formula	space group	system	theory	remark	result	measured
Hf1 N6 Zr5	Cm, No. 8	-	PET-MAD-S 1.6 (machine-learned potential)	-	bulk modulus K 239 GPa	-
ordered Mo0.5W0.5S2	-	freestanding sheet	PBE	-	me* 0.40 mₑ	-
C3 Ti2 W1	I4/mmm, No. 139	-	PBE	-	E_form -0.62 eV atom⁻¹	-
Nb1 S4 Sn1	-	freestanding sheet, +0.75% in-plane uniaxial strain perpendicular to the shortest lattice vector	RPBE	-	E_vac − EF 5.60 eV	-
Mg1 Ni1 O2	R-3m, No. 166	-	PET-OMat-S (machine-learned potential)	-	atomic volume 9.5 A^3/atom	-
Co1 Ge1 Ru1 Si1	Pmn21, No. 31	-	MACE-MPA-0 (machine-learned potential)	-	arithmetic mean of the Voigt and Reuss shear moduli 85.65 GPa; Young's modulus (Voigt–Reuss–Hill average) 218.9 GPa; ν (Hill average) 0.278; longitudinal wave velocity of the polycrystalline aggregate 5.918 km s⁻¹; vt (polycrystal) 3.281 km s⁻¹; θD^el 455.8 K	-
Mn3HgSTe3	P3m1	-	PBEsol	-	density of states N(E) averaged over approximately EF ± 0.2 eV 0.369 states/eV per atom; spin polarization near EF -39.72 %; max. atomic spin moment ms 4.355 μB	-
Al2SbAs	P-4m2	-	PBE	-	computed Eg (direct) 0.675 eV	-
Cr1 Mo2 N4 Nb1	P2/m, No. 10	(100)-plane biaxial strain: +3%	MACE-MPA-0 (machine-learned potential)	-	atomic volume 10.2 A^3/atom	-
Nb2 O10 Ta1 V1	Pm, No. 6	-	HSE06	-	computed band-gap energy 2.12 eV	-
Pb1 Sb1	P-6m2, No. 187	fixed PbBi cell	LDA	-	density of states N(E) averaged over approximately EF ± 0.2 eV 0.570 states/eV per atom; mean magnitude of the group velocity on the Fermi surface 10.99 10⁵ m/s	-
C7 Ge1 Si4	P-6, No. 174	+1.5% [11-20]/[1-100] shear strain	PBE+D3(BJ)	doubtful: the gap is so narrow that the bands may be inverted	me* 0.07 mₑ	-
ordered InP0.4As0.4Sb0.2	Imm2, No. 44	-	PBEsol	without LO-TO splitting	highest Γ-point phonon frequency 300 cm-1	-
cubic zirconium dioxide	Fm-3m, No. 225	-	LDA	-	ν (Hill average) 0.311; longitudinal wave velocity of the polycrystalline aggregate 8.147 km s⁻¹; vt (polycrystal) 4.269 km s⁻¹; θD^el 646.6 K	Poisson's ratio 0.31 (cubic, 298 K); ZrO2 (phase not stated): longitudinal speed of sound 7020 m/s (ceramic, sample density 5.70 g/cm3), transverse speed of sound 3660 m/s (ceramic, sample density 5.70 g/cm3)
Ba2 O6 Ru1 Ta1	Fm-3m, No. 225	-	PBEsol	-	E_form -2.57 eV atom⁻¹	-
PdAg5Sn2	Pmm2	+2% biaxial strain in the (100) plane	PBE	-	atomic volume 19.2 A^3/atom	-